Simulation summary

1. SnSiO4 in P21/c, (010) surface, 9.1 Å film: HSE06 hybrid DFT E_vac − E_CBM 5.33 eV
2. zinc-blende GaN in F-43m, (110) surface, 8.0 Å film: PBEsol+D3(BJ) E_vac − E_CBM 4.40 eV [experiment: GaN (wurtzite, P63mc): electron affinity 4.1 eV (298 K)]
3. tetragonal ordered SrHf0.5Zr0.5O3(100) slab in I4/m, no. 87, 11.5 Å film: optB88-vdW E_vac − E_CBM 2.12 eV
4. SiP, sheet: r2SCAN meta-GGA E_vac − E_CBM 3.89 eV
5. InGa2Al2As5 in Imm2, (010) surface, 8.1 Å film: TPSS E_vac − E_CBM 4.05 eV
6. trigonal Pb3C2Ge(11-20) slab in P3m1, no. 156, 7.8 Å film: GGA-PBEsol E_vac − E_CBM 4.19 eV
7. rhombohedral GaAlO3(10-11) slab in R-3, no. 148, 8.1 Å film: GGA-PBEsol E_vac − E_CBM 4.51 eV
8. orthorhombic Cd2ZnS2Se(010) slab in Imm2, no. 44, 18.2 Å film: GGA-PBE E_vac − E_CBM 4.32 eV
9. rhombohedral ordered Sn0.5Ge0.5Se0.5Te0.5(11-20) slab in R3m, no. 160, 6.3 Å film: r2SCAN+rVV10 E_vac − E_CBM 4.19 eV
10. zinc-blende indium(III) antimonide(110) slab, 4.7 Å film: PBE+D3 E_vac − E_CBM 3.53 eV [experiment: electron affinity 4.59 eV (single crystal, (110) face, photoelectric threshold minus gap)]
11. rhombohedral CdCl2 (cadmium(II) chloride) in R-3m, no. 166, sheet, 2 layers: rSCAN E_vac − E_CBM 4.09 eV
12. rhombohedral MgSiN2 (magnesium silicon nitride) in R-3m, no. 166, (11-20) facet, 5.7 Å film: r2SCAN meta-GGA E_vac − E_CBM 2.10 eV